Computed values

compound	space group	case	theory	remark	result
amorphous HfO2 with 6.7 OH per nm²	-	reaction [I]* + Hf(NMe2)4 → NMe2* + [I]Hf(NMe2)3 (Hf(NMe2)4 = tetrakis(dimethylamido)hafnium) at a full inhibitor layer of iodoethane (bound by EtI → C2H5* + I*; 1.7 per nm²), 1.19 nm² cell	r²SCAN+rVV10	not checked against measurements; one patch of a glass that a learned potential made; other bonds change too	reaction energy to the fully separated products, referenced to the separated reactants -0.84 eV
WH2F2⁺ formation from gas-phase WH2F3 (e⁻ + WH2F3 → WH2F2⁺ + F + 2e⁻)	-	-	B2GP-PLYP-D3(BJ)//ωB97X-D3(BJ)	not checked against measurements	0 K thermochemical threshold energy 13.00 eV
a shorted capacitor of wurtzite AlN (0001) between N-ended VN(111) electrodes	-	8 cation planes thick, rock-salt VN strained to fit the film, abrupt single-domain model	LDA on r²SCAN+rVV10 geometries	the same calculation in HSE06 missed its lab check; the electrode is strained by up to 5.6%; an electrode reconstructed	Schottky barrier for electrons ΦBn (P away from the contact) 3.13 eV; electron injection barrier at the electrode to which the polarization points 3.61 eV; hole barrier height for polarization directed away from the interface 1.21 eV; hole Schottky barrier height with polarization pointing toward the interface 0.73 eV
aqueous conversion of [Zn(NH2OH)(OH)(H2O)4]⁺ (octahedral, singlet, ligand bound by 1 amine N, protonated at O on N) to [Zn(NH2OH)(OH)(H2O)3]⁺ (trigonal bipyramidal, singlet, ligand bound by 1 amine N, protonated at O on N)	-	balanced by liquid water; ligand, in any protonation state: hydroxylamine	PBE0-D3(BJ)/SMD//B3LYP-D4 with no outer waters	not checked against measurements	ΔG°(25 °C) 4.0 kJ/mol
the gas-phase dissociative ionization e⁻ + In(OiPr)2 → In(OiPr) + OiPr⁺ (rearranged) + 2 e⁻	-	-	PBE0-D3(BJ)//ωB97X-D3(BJ)	not checked against measurements	0 K thermochemical threshold energy 6.86 eV
SiMe3(NMe2) adsorbed on Si(100)-(2×1), with one F on each dimer atom	-	molecular adsorption, coverage 0.85 nm⁻²	rev-vdW-DF2//r²SCAN+rVV10	not checked against measurements	E_ads (negative for stable adsorption) -0.54 eV
aqueous-phase scission of the aluminum–nitrogen bond in Al(OH)2(H2O)-NHAl(OH)2(H2O) (a molecular model for AlN) by the HF2⁻ ion	-	3 additional explicit waters, etchant concentration 1 mol/L, via initial coordination of the entering group to the metal	DLPNO-CCSD(T)/CBS//B3LYP-D4 plus ωB97M-V/SMD solvation	this method missed its lab check; includes the metal's uptake of water; the metal may hold too few waters; forms with a further bridge, which can be much lower, were left out	G(reactant complex) − G(separated reactants) at 25 °C 6.5 kJ/mol; G(TS1) − G(separated reactants) for Al–F formation at 25 °C 37.1 kJ/mol; relative free energy ΔG of IM1 at 25 °C (bond still intact, new ligand other than water at the metal centre, separated reactants taken as zero) -34.8 kJ/mol; Gibbs energy at 25 °C of the second transition state, where the aluminum–fluorine bond forms, referenced to infinitely separated reactants 13.9 kJ/mol; G_rel of intermediate 2 after coordination of a new non-water ligand to the metal and before bond cleavage (25 °C, reference: separated reactants) -67.0 kJ/mol; ΔG(TS3, Al–N cleavage) vs. separated reactants at 25 °C -26.4 kJ/mol
aqueous conversion of [Fe(C3H2O4)2(H2O)2]⁻ (octahedral, sextet, ligand bound by 4 carboxyl O) to [Fe(C3H2O4)2(H2O)]⁻ (trigonal bipyramidal, sextet, ligand bound by 4 carboxyl O)	-	balanced by liquid water; ligand, in any protonation state: malonate	LC-ωPBE-D3(BJ)/SMD//B3LYP-D4 with no outer waters	not checked against measurements	ΔG°(25 °C) 11.9 kJ/mol
amorphous hydrogenated silicon carbonitride (a-SiCN:H) containing 21 at.% hydrogen (Si46N32C26H28 model)	-	reaction Si-H + HF → Si-F + H2 of one molecule with one Si-H bond, mean from a sample of 3 typical bonds	r²SCAN+rVV10	barely checked against measurements; the glass is a bond-switching model; this glass's gap and easiest reactions may be those of defects; probably about 0.2 eV too low, to judge by coupled cluster on molecules	energy of the transition state with respect to the separated reactants (free molecule and glass) 1.04 eV; ETS − E(lowest state of the molecule beside the bond) 1.75 eV
β-silicon nitride	#176	carbon in an interstitial position, charge +3, spin 1/2, about Cs symmetry, nucleus: Si with 4 N at 1.70 to 1.86 Å, 2.83 Å from the atom with the most spin, mean of 2 alike	DD-PBE0 on HSE06 geometries	-	spin density integrated over the atom's Voronoi cell 0.013 electrons
Co(0001) with a single adatom	-	reaction Co(CO)2* + CO(g) → Co(CO)3* at the added Co atom (originally bonded to 3 Co), 1.31 nm² supercell	r²SCAN+rVV10	not checked against measurements; a state may be metastable	energy change on ligand uptake -1.18 eV
cubic zinc-blende AlN with 33.3% of the cations substituted by Ca and 16.7% by V	-	fully relaxed, single Al24Ca16V8N48 SQS	r²SCAN+rVV10	the same calculation in HSE06 missed its lab check	computed energy band gap (counting any defect levels) 0.54 eV
H_i near the SiO2/GaN interface, both polar faces of GaN	-	3.9 Å into the amorphous SiO2 from interface 2, the N face, (000-1), of GaN against SiO2, bonded to 1 O at charge +1, bonded to 1 Ga at charge -1, Fermi level at the VBM of GaN, against H2 molecules	DFT-r2SCAN	one site in one model; probably a metastable form; not checked against measurements	formation energy of the 0 charge state 2.22 eV; formation energy of the -1 charge state 2.98 eV
regular network O atom close to the interface of amorphous Al2O3 on amorphous InGa3Zn2O8	-	6.3 Å into the amorphous InGa3Zn2O8 from interface 1, total charge +1, reaction: O-H → H on another O, sought towards the channel's middle	DFT-r2SCAN	one path at one site in one model; only H's modes are counted; not checked against measurements	ΔZPE of the forward barrier for H -0.134 eV; zero-point correction to the forward migration or reaction barrier for ²H -0.095 eV; ZPE correction to the reverse activation energy (H) -0.127 eV; ΔZPE‡_rev (D) -0.090 eV; ZPE(final state) − ZPE(initial state), H isotope -0.007 eV; zero-point energy correction to the reaction energy, with deuterium -0.005 eV
the reaction Ta(CH3)Cl4* → TaCl4* + CH3* on Al-terminated Al3Ta(110)	-	-	RPBE//rev-vdW-DF2	this method puts whole depositions too far uphill; the program warned about an electronic state	reaction energy at infinite separation of the adsorbed species -0.87 eV
rhombohedral LAO	#167	copper atom occupying an aluminum lattice site, lowest-energy configuration for each charge state	DFT-r2SCAN	not checked against measurements	acceptor ionization energy (0/-1) 1.74 eV